{"compound": "beta-silicon nitride", "space_group": "#176", "method": "LDA", "cell length a [Å]": 7.577, "c [Å]": 2.893, "density [g cm⁻³]": 3.239, "mean nearest-neighbour distance [Å]": 1.725, "minimum interatomic distance [Å]": 1.722, "experiment": "a = 7.604 Å (β, X-ray diffraction), density 3.1 g/cm³ (β, ceramic, hot-pressed)"}
{"compound": "Al1 Ga2 Sb3", "space_group": "#156", "method": "PBE", "cell length a [Å]": 4.403, "c [Å]": 10.75}